DFT results

At the DFT (r2SCAN) level, AlTi2C MAX phase shows a G of 123.4 GPa and a Young's modulus E of 289 GPa. Experimentally, it has a shear modulus of 119 GPa (polycrystal, 298 K, resonant ultrasound spectroscopy) and a Young's modulus of 277 GPa (MAX phase).

According to DFT (r2SCAN), cubic Pt6VHf [No. 225] has a formation energy per atom of -0.82 eV atom⁻¹.